1. Br2 I1 Sc1 in #12, biaxially strained by -2.4% in the (001) plane: LDA (remark: doubtful) hole mass (harmonic mean over directions) 0.745 m_e
2. Ge7S5SeTe in R3m: r²SCAN hole mass (harmonic mean over directions) 0.538 m_e
3. C6 N6 S3 in #11: rVV10 (remark: doubtful) hole mass (harmonic mean over directions) 3.059 m_e
4. Al1 Cl6 Sc1, sheet, biaxial in-plane strain ε = +0.75%: SCAN (remark: doubtful) hole mass (harmonic mean over directions) 1.603 m_e